Simulation summary

r2SCAN meta-GGA gives a NiFeSe4(001) slab (space group P21/c) (11.5 Å thick film) (remark: doubtful) a net magnetic moment of 0.17 μB per atom.
HSE06 hybrid DFT gives a BiGaCsH(11-20) slab (space group P3m1) (9.1 Å thick film) an electron affinity of 2.32 eV.
HISS gives a V4MgS8(001) slab (space group F-43m) (4.9 Å thick film) (remark: doubtful: the cells may be in different spin or electronic states, so their differences needn't come from the stated change) a calculated band gap of 1.75 eV.
OFR2 gives Rh3Zr2Si (space group R-3m) a density of states within about 0.4 eV of the Fermi level of 0.702 states/eV per atom.
LAK gives In substituting for Mg in MgRh2 (space group Fd-3m) (1 in 8) a density of states within about 0.4 eV of the Fermi level of 0.847 states/eV per atom.
DFT (PBEsol) predicts that a MgSrBa2(110) slab (space group P4mm) (6.0 Å thick film) has a surface energy of 0.39 J/m².
r2SCAN+D3(BJ) predicts that neutral Sb on the Ga site in GaIn2Sb3 (space group P21) (24-atom supercell, elemental reference states) (remark: doubtful: it includes the strain energy of another functional's geometry) has a formation energy of 1.66 eV.
TASK gives a Sn-on-Fe substitution in Heusler FeCo2Si (doped with 25% tin) a density of states within about 0.4 eV of the Fermi level of 0.191 states/eV per atom, a spin polarisation near the Fermi level of 45.90 %, a net spin moment of the cell of 20 μB and a largest spin moment on one atom of 3.208 μB.
DFT (PBEsol) gives a (100) film of La3Pd (about 7 Å thick) a work function of 2.98 eV.
HSE06 hybrid DFT predicts that a neutral Al-site vacancy (site 2 of 2) in Hf3Al2Sr3O12 (space group R3) (40-atom supercell, elemental reference states) (remark: doubtful: it includes the strain energy of another functional's geometry) has a formation energy of 12.52 eV.
PET-OMat-S (machine-learned potential) gives a Zr4SiC2P(11-20) slab (space group P-6m2) (8.4 Å thick film) a surface energy of 1.75 J/m².
vdW-DF2 gives Al3Ga2InSbP5 (space group R3) (remark: doubtful: it includes the strain energy of another functional's geometry) an energy of mixing from InGa2Al3Sb6 and InGa2Al3P6 in the R3 structure of 37.97 meV/atom.